crystal, theory, remark, result
single sulfur atom on the (100) face of iridium, DFT-PBEsol, not checked against measurements, "adatom adsorption energy, E_ads = E(slab+atom) − E(slab) − E(atom) -6.529 eV"
single zinc atom on the (111) face of copper, r²SCAN+rVV10, this method missed its lab check on metal adatoms, "adatom adsorption energy, E_ads = E(slab+atom) − E(slab) − E(atom) -1.523 eV"
V adatom on θ-TaN(0001) with 1 ML NH at the next N sites, r²SCAN+rVV10, this method missed its lab check on metal adatoms; the program warned about an electronic state; the slab's magnetism may be an artefact; an idealized termination, "adatom adsorption energy, E_ads = E(slab+atom) − E(slab) − E(atom) -4.222 eV"
individual zirconium adatom on the surface of monolayer 1T-SnS2, HSE06+D3(BJ)//r²SCAN+rVV10, the same calculation in r2SCAN+rVV10 missed its lab check on metal adatoms; the program warned about an electronic state; may depend on the cell and k-mesh, "adatom adsorption energy, E_ads = E(slab+atom) − E(slab) − E(atom) -6.284 eV"
single rhenium atom on the (0001) face of hafnium, RPBE, the same calculation in r2SCAN+rVV10 missed its lab check on metal adatoms; the slab's magnetism may be an artefact, "adatom adsorption energy, E_ads = E(slab+atom) − E(slab) − E(atom) -5.450 eV"
single H adatom on clean NiAl(110), r²SCAN+rVV10, not checked against measurements, "adatom adsorption energy, E_ads = E(slab+atom) − E(slab) − E(atom) -2.778 eV"
single carbon atom on the (100) face of iron, r²SCAN+rVV10, not checked against measurements, "adatom adsorption energy, E_ads = E(slab+atom) − E(slab) − E(atom) -7.802 eV"
a single Cr adatom on Al(100), r²SCAN+rVV10, this method missed its lab check on metal adatoms, "adatom adsorption energy, E_ads = E(slab+atom) − E(slab) − E(atom) -2.539 eV"
single C adatom on clean InAs(110), rev-vdW-DF2, "not checked against measurements; the adatom is metastable, as it's lower once it enters or rearranges the surface", "adatom adsorption energy, E_ads = E(slab+atom) − E(slab) − E(atom) -3.894 eV"
isolated lead adatom on TiN(111) with NH groups filling all nitrogen sites of the next growth layer, rev-vdW-DF2, the same calculation in r2SCAN+rVV10 missed its lab check on metal adatoms; an idealized termination, "adatom adsorption energy, E_ads = E(slab+atom) − E(slab) − E(atom) -1.893 eV"
isolated Ag atom adsorbed on 1L-WSe2 at +3% biaxial strain, HSE06+D3(BJ)//r²SCAN+rVV10, the same calculation in r2SCAN+rVV10 missed its lab check on metal adatoms, "adatom adsorption energy, E_ads = E(slab+atom) − E(slab) − E(atom) -0.761 eV"
"single Au adatom on hydroxylated α-Al2O3(0001), with 15.3 bridging OH per nm²", rev-vdW-DF2, the same calculation in r2SCAN+rVV10 missed its lab check on metal adatoms, "adatom adsorption energy, E_ads = E(slab+atom) − E(slab) − E(atom) -0.817 eV; adsorption energy from the free atom, in one structure with a surface group's bond to H opened -0.100 eV"